First-principles data

At the SevenNet-l3i5 (machine-learned potential) level, gamma-TeO₂ ((100) plane strained biaxially by +1%) shows an E_strained − E_unstrained of 0.481 meV atom⁻¹ and a mean in-plane stress (negative in compression) of 0.443 GPa.

At the CHGNet 0.3.0 (machine-learned potential) level, intermetallic Ag₄Cu₃Al in #25 ((100) plane strained biaxially by +3%) shows an E_strained − E_unstrained of 9.964 meV atom⁻¹ and a mean in-plane stress (negative in compression) of 3.457 GPa.

At the PET-MAD-S 1.6 (machine-learned potential) level, MnP-type NiGe ([100], [010] shear strain component = +1.5%) shows an E_strained − E_unstrained of 0.985 meV atom⁻¹ and a τ_shear of 1.602 GPa.

At the Stillinger-Weber (force field) level, ZnSe (zinc selenide) in #160 ((0001) plane strained biaxially by +1%) shows an E_strained − E_unstrained of 1.611 meV atom⁻¹ and a mean in-plane stress (negative in compression) of 1.163 GPa.

According to PBE, BaSrZr₂O₆ (barium strontium zirconium oxide) in #38 ((010) plane strained biaxially by -1.5%) (remark: doubtful) has an E_strained − E_unstrained of 6.517 meV atom⁻¹.

According to CHGNet 0.3.0 (machine-learned potential), LiBiS₂ (lithium bismuth sulfide) in #123 ((001) plane strained biaxially by +2.25%) has an E_strained − E_unstrained of 7.700 meV atom⁻¹ and a mean in-plane stress (negative in compression) of 2.585 GPa.

According to PET-MAD-S 1.6 (machine-learned potential), CsW₂O₆ (cesium tungsten oxide) in #227 (biaxially strained by -4.5% in the (001) plane, cell otherwise fixed) has an E_strained − E_unstrained of 61.94 meV atom⁻¹ and a mean in-plane stress (negative in compression) of -16.53 GPa.

According to PBEsol, In₂BSb₃ in #164 ((112̄0) plane strained biaxially by +2%) (remark: doubtful) has an E_strained − E_unstrained of 5.534 meV atom⁻¹.